- calcium hafnium oxide (Ca4Hf3O10) (space group No. 139), lattice fixed to that of Sr4Hf3O10: PBE0 calculated E_g (direct) 6.187 eV
- zirconium hafnium tin selenide (ZrHfSnSe6) (space group No. 156): r2SCAN calculated E_g (direct) 1.333 eV
- C12H10I2ZnN2O4 (space group No. 2): GW (G₀W₀@r²SCAN) calculated E_g (direct) 4.063 eV
- Pb2Cd4Se3Te3 (space group Cm): evGW@r²SCAN calculated E_g (direct) 1.858 eV
- chalcopyrite copper gallium sulfide (space group No. 122), +1.5% axial strain in the [100] direction: HSE06 calculated E_g (direct) 2.166 eV, direction-averaged hole mass m_h (harmonic mean) 0.507 m_0, E_strained − E_unstrained 0.790 meV/atom, stress along the uniaxial loading direction (positive for tension) 0.985 GPa [experimental value: unstrained CuGaS2 (chalcopyrite, I-42d): band gap = 2.38 eV (298 K), hole mass = 0.69 m_e]
- Al2GeSe (space group No. 122): r²SCAN+D3(BJ) calculated E_g (direct) 1.710 eV
- carbon diselenide (space group No. 62), at 2 GPa: HSE06+D3 calculated E_g (direct) 2.713 eV
- MgPb3TeS2Se (space group No. 1): SCAN0 calculated E_g (direct) 2.471 eV